interstitial O2 molecule in a-InGaZnO of composition In:Ga:Zn = 5:1:3, at a site beside a void where it rests at charge 0 as a triplet O2 molecule, with O bonded to no metal, and O bonded to no metal by HISS (remark: a learned potential made the glass; not checked against measurements, and a related check on crystals missed; one site in one model; includes a lasting rearrangement of the glass) → (-2/0) CTL below the CBM 0.51 eV, (-2/-1) CTL below the CBM 0.17 eV
gas-phase dissociative electron attachment e⁻ + HfCp(NMe2)2 → Hf(NMe2)2 + Cp⁻ by r2SCAN-D4//ωB97X-D3(BJ) (remark: not checked against measurements) → thermochemical threshold at 0 K 2.70 eV
Mo(100) + 15.2 N/nm² (adsorbed on the bare surface), 0.79 nm² cell by r2SCAN+rVV10 (remark: a rebuilt layer, which a real surface needn't reach; r2SCAN+rVV10's magnetism here may be an artefact) → mean atoms-in-molecules (AIM) charge by Bader partitioning for added N with Mo coordination number 3 -1.33 e, mean N-Mo bond length for added N bonded to 3 Mo 2.032 Å
sapphire (Al2O3), O-vacancy-assisted migration of O-site C, path: the lowest for long-range travel, charge -2 by r²SCAN (remark: a rival form or path lies close; not checked against measurements) → migration volume (positive if pressure raises the barrier) 3.6 Å³, strain derivative of the migration barrier for biaxial strain in the (001) plane (tensile positive) -78 meV/%, (∂Em/∂ε)_min over orientations, uniaxial stress along [100], tension positive -66 meV/%, highest change in migration barrier per unit tensile strain over all orientations, uniaxial stress along [100] 10 meV/%